DFT results

HSE06-D3(BJ)//r2SCAN+rVV10 predicts that the etch step (*Si)(*SiH)2SiF + HF(g) + H2O(g) → (*SiH)2SiF2 + *SiH + H2O(g) (HF breaking the Si-Si back bond, with H2O as the proton's relay) on H-Si(110) surface with each top Si atom singly terminated (1.25 nm² cell) (remark: r2SCAN+rVV10 missed its lab check on barriers; a higher saddle may lie on the way; the saddle covers only part of the step) has an energy barrier from the adsorbed reactants to the transition state of 1.59 eV, a TS energy relative to isolated reactants of 0.82 eV and a reverse activation barrier with respect to the adsorbed final state of 1.82 eV.
scalar-relativistic CCSD(T) predicts that a neutral Be atom interacting with a neutral C atom in vacuum (lowest electronic state found, head-on collision, by centre-of-mass energy) (remark: not checked against measurements) has a distance of closest approach at 1000 eV of 0.1585 Å and a distance of closest approach at 3000 eV of 0.0754 Å.
CCSD(T)//ωB97X-D3(BJ) gives the gas-phase dissociative ionization e⁻ + AsEt2 → AsEt⁺ + C2H5 + 2 e⁻ (remark: not checked against measurements) a thermochemical threshold at 0 K of 10.89 eV.
r2SCAN+rVV10 predicts that the etch step HF(g) → F (on 3 Mo) + H (on 3 Mo) (HF breaking its H-F bond) on bare Mo(110) surface (1.12 nm² cell) has a difference in zero-point energy between the transition state and the adsorbed state (TS minus adsorbed) of -0.13 eV, a zero-point energy correction to the transition-state energy, relative to the separated reactants of -0.11 eV, a ZPVE correction to the adsorption energy before reaction of 0.02 eV and a ZPE(product) − ZPE(separated reactants) of -0.03 eV.
transition-state theory with Eckart tunneling on PBE0-D3(BJ)//ωB97X-D3(BJ) gives the reaction of MoOCl4 with N2H4 to form MoO(NH2NH)Cl3 and HCl in the gas phase (remark: the same calculation in ωB97M-V missed its lab check on rates; overstated, as the saddle lies below the reactants) a log10(k∞/cm³ molecule⁻¹ s⁻¹) at 100 °C of -10.5, a log10(k∞/cm³ molecule⁻¹ s⁻¹) at 200 °C of -11.4, a log10(k∞/cm³ molecule⁻¹ s⁻¹) at 300 °C of -11.9 and a log10(k∞/cm³ molecule⁻¹ s⁻¹) at 400 °C of -12.3.
LAK + Landauer transport gives the Σ39 (752)[-111] symmetric tilt grain boundary in CsCl-type IrAl (remark: the same calculation in r2SCAN missed its lab check on pure metals' clean boundaries; may not be converged) a Sharvin-corrected specific resistance of 10.9 fΩ m², a ⟨R⟩, average electron reflection probability of 75.5 % and an area-normalised Landauer conductance, G/A of 0.06932 ×10¹⁵ S/m².
B2GP-PLYP-D3(BJ)//ωB97X-D3(BJ) gives O⁻ production by DEA to gas-phase SeO(OH)2 with Se(OH)2 as the neutral fragment (remark: not checked against measurements) a thermochemical threshold at 0 K of 2.69 eV.
PBE0-D3(BJ) gives the gas-phase reaction PH2(NEt2) → PH2(NHEt) + C2H4 a size of the imaginary frequency along the reaction coordinate at the transition state of 1061 cm⁻¹, an interatomic distance between carbon and hydrogen in the transition state, for the bond that breaks of 1.724 Å, an interatomic distance between nitrogen and carbon in the transition state, for the bond that breaks of 1.606 Å and a d(N-H) of the forming bond in the transition state of 1.138 Å.
B2GP-PLYP-D3(BJ)//ωB97X-D3(BJ) predicts that the gas-phase dissociative ionization e⁻ + TiMeF3 → TiMeF2 + F⁺ + 2 e⁻ (remark: not checked against measurements) has a thermochemical threshold at 0 K of 23.40 eV.
r2SCAN gives an In atom (bonded to 5 O; to 6 O without the defect; 3.68 Å from the defect) at interstitial H (charge +1; as a hydroxyl; nearest metals Ga at 2.5 Å, In at 2.7 Å, Zn at 3.0 Å, In at 3.2 Å and Ga at 3.6 Å) in amorphous phase of InGaZnO4 (270 K/ps quench) (remark: not checked against measurements; a learned potential made the glass; without the cell's charged background, about 0.2 eV higher per unit of positive charge; with the core hole its sign may differ) an initial-state In 1s core-level shift (CLS) from the mean In binding energy in the defect-free film of 0.19 eV and an initial-state ΔBE(In 1s) vs. the same atom without the defect of 0.23 eV.
r2SCAN on r2SCAN+rVV10 geometries predicts that a freestanding HfO2 membrane with (101) faces and 6 cation layers, derived from the tetragonal P42/nmc polymorph (indexed on a 3.6 × 3.6 × 5.2 Å cell, 1×2 cell, bare, doped with 2 Y for Hf and 1 O vacancy per 89 Å² cell, dopants in the second cation layer) (remark: not checked against measurements; the doped film is only metastable) has a doping reaction energy (reactant: bixbyite Y2O3, by-product: monoclinic HfO2) of -0.824 eV per Y and a vacuum-level step change ΔΔE_vac (doped minus undoped, dopant side minus opposite side) of -0.37 eV.
LAK gives β-Pd3Mg (r2SCAN structure) a resistivity–mean free path product, constant-λ approximation of 8.62 ×10⁻¹⁶ Ω m².